{"formula": "Sn3C3Si2", "sg": "P3m1, no. 156", "xc": "SCAN", "remark": "doubtful: it includes the strain energy of another functional's geometry", "formation energy [eV/atom]": 0.80}